{"compound": "gaseous VH4", "method": "PBE0-D3(BJ)", "V-H bond distance, center to ligand [angstrom]": 1.635, "IAO charge on the central V [e]": 1.09, "Q_Bader of the central V [e]": 1.66}